Simulation summary

r2SCAN with HSE06 band edges gives an Au_Al center in AlGa7As8 [F-43m] (an ordered alloy) a zero-phonon line for hole capture in charge state -2 of 0.94 eV, a Franck–Condon shift for hole capture at charge -2 of 0.10 eV and an emission bandwidth at 300 K for hole capture by a center of charge -2 of 0.17 eV.
r2SCAN with HSE06 band edges gives a Cr_Al center in Al3InP4 [P-43m] (an ordered alloy) (remark: this method missed its lab check on levels) a zero-phonon line for hole capture in charge state -1 of 1.54 eV, a Franck–Condon shift for hole capture at charge -1 of 0.18 eV, an average phonon energy for hole capture in charge state -1 of 36 meV, a lower bound on the electron–phonon coupling strength (Huang–Rhys S) for hole capture at defect charge -1 of 5.1, a classical nonradiative hole-trapping barrier (defect charge -1 before capture) of 2.55 eV and an emission bandwidth at 300 K for hole capture by a center of charge -1 of 0.24 eV.
DFT-HSE06 gives a Co_i center in ZnMgSe2 [P-4m2] (an ordered alloy) (remark: a lower state may be missing; this method missed its lab check on levels) a zero-phonon energy for electron capture at a centre of charge +2 of 1.91 eV, a reorganisation energy λ for electron capture by a centre of charge +2 of 0.40 eV, an average phonon energy ⟨ħω⟩ for electron trapping at a defect of charge +2 of 29 meV, a lower bound on the HR factor for electron capture at charge +2 of 13.7, a classical barrier for nonradiative electron capture in the +2 charge state of 1.45 eV and a PL peak position for radiative electron capture by the +2 charge state of 1.51 eV.
r2SCAN with HSE06 band edges predicts that a H_Se center in Zn7MgSe8 [F-43m] (an ordered alloy, on the 16e site with 3 Zn + 1 Mg neighbours at a mean 2.47 Å) (remark: this method missed its lab check on levels) has a zero-phonon line for hole capture in charge state -1 of 1.62 eV, a Franck–Condon shift for hole capture at charge -1 of 0.94 eV, an average phonon energy for hole capture in charge state -1 of 41 meV, a classical nonradiative hole-trapping barrier (defect charge -1 before capture) of 0.12 eV and an emission bandwidth at 300 K for hole capture by a center of charge -1 of 0.57 eV.